TaNb2Si6 (C222) by r2SCAN+SOC → mean density of states in a window of roughly ±0.4 eV centred on E$_F$ 0.287 states/eV per atom
Ga$_4$Al$_2$N$_3$AsP$_2$ (R3) by r2SCAN-L → mean density of states in a window of roughly ±0.4 eV centred on E$_F$ 0.074 states/eV per atom